First-principles data

According to r2SCAN with spin-orbit coupling, AgRhS2 (space group R3m) has an electronic band gap Eg at the r²SCAN+SOC level of 0.82 eV.